Computed values

compound & space group & case & method & remark & result \\
\hline
monoclinic SrCa₃Ir₂Au₂In₈ & Cm, no. 8 & - & hybrid DFT (HSE06) & - & density of states within about 0.4 eV of the Fermi level 0.374 states/eV per atom; energy of mixing from Sr2IrAuIn4 and Ca2IrAuIn4 in the Amm2 structure -0.597 meV/atom \\
monoclinic Ge₂SbTe₄ & C2/m, no. 12 & - & DFT-PBEsol & - & density of states within about 0.2 eV of the Fermi level 0.387 states/eV per atom; shear modulus (Hill average) 15.38 GPa; Young's modulus (Hill average) 40.66 GPa; Poisson's ratio (Hill average) 0.322; longitudinal speed of sound in a polycrystal 3.059 km/s; transverse speed of sound in a polycrystal 1.567 km/s \\
D0c Pt₃Al & - & titanium-on-aluminum substitution, 1 out of 8 & DFT-PBEsol & - & substitution energy -0.90 eV \\
Ti4N4SO & Cm & - & DFT-PBEsol & doubtful & hole mass (harmonic mean over directions) 3.291 m_e \\
cubic Sc₂CrH₆ & Fm-3m, no. 225 & - & PET-OMat-S+D3(BJ) (machine-learned potential) & - & bulk modulus 108 GPa \\
monoclinic magnesium metavanadate & C2/m, no. 12 & scandium-on-vanadium substitution, 1 out of 6 & DFT-PBEsol & - & lattice constant a 9.946 Å; lattice constant b 3.204 Å; lattice constant c 7.654 Å; mean distance from the doped site to its 5 nearest neighbours 2.038 Å; change in volume per atom 2.759 % \\
V5Mn6Ga & C2/m & Sn substituting for V (site 2 of 3), 1 in 10 & DFT-PBEsol & doubtful: it relaxed to a cell whose proportions differ from the given one's by over 8% & substitution energy 1.47 eV \\
HfTaN2 & P-3m1 & Ti substituting for Hf, 1 in 9 & AM05 & - & density of states within about 0.4 eV of the Fermi level 0.431 states/eV per atom \\